## Ti(NMe2)4 adsorbed on hydroxylated bixbyite In2O3(111), with 3.4 bridging OH per nm², coverage 0.56 per nm², intact
RPBE-D3//r²SCAN+rVV10 results
remark: not checked against measurements; a bond of the surface opens
E_ad (negative values indicate attraction to the surface): -1.20 eV